{"formula": "half-Heusler PdYSb", "case": "free carriers (electrons)", "xc": "HSE06 + SOC", "(S²σ/τ)_max at T = 300 K [×10¹⁰ W/(m K² s)]": 22, "(S²σ/τ)_max at T = 600 K [×10¹⁰ W/(m K² s)]": 53, "(S²σ/τ)_max at T = 900 K [×10¹⁰ W/(m K² s)]": 88}
{"formula": "YLaO2", "sg": "R-3m, #166", "case": "hole carriers", "xc": "r²SCAN + SOC", "remark": "The undoped crystal's own electrons and holes change the coefficient by 10 μV/K or more up to 10²⁰ per cm³ at 300 K, up to 10²¹ at 600 K and up to 10²¹ at 900 K, and the second set's often at heavier doping and lower temperature too. Those values, of which some even have their sign reversed, hang on the overlap, and on giving electrons and holes the same relaxation time. r2SCAN can close a real gap. HSE06 gives these bands no gap", "(S²σ/τ)_max at T = 300 K [×10¹⁰ W/(m K² s)]": 9.5, "(S²σ/τ)_max at T = 600 K [×10¹⁰ W/(m K² s)]": 14, "(S²σ/τ)_max at T = 900 K [×10¹⁰ W/(m K² s)]": 11}